DFT results

BiSbTe3 (R3m); rev-vdW-DF2; volume: 34.2 Å3/atom
Ca₂VBr₃Cl₃ (P2/m); DFT (PBE); volume: 32.7 Å3/atom